DFT results

Crystal & Method & Remark & Result \\
\hline
Co diffusion along the Σ17 (410)[001] symmetric tilt grain boundary in fcc Cu & DFT (PBEsol) & the same calculation in r2SCAN missed its lab check & energy of the substitutional Co above the most stable state of Co there 0.00 eV; energy of the pair of substitutional Co and a vacancy on Cu sites above the most stable state of Co there 0.45 eV; energy of the Co interstitial or interstitialcy above the most stable state of Co there 0.26 eV \\
Co diffusion along the (11-21)[1-100] symmetric tilt grain boundary in hcp Ru & RPBE & the same calculation in r2SCAN missed its lab check & energy of the substitutional Co above the most stable state of Co there 0.00 eV; energy of the pair of substitutional Co and a vacancy on Ru sites above the most stable state of Co there 1.76 eV \\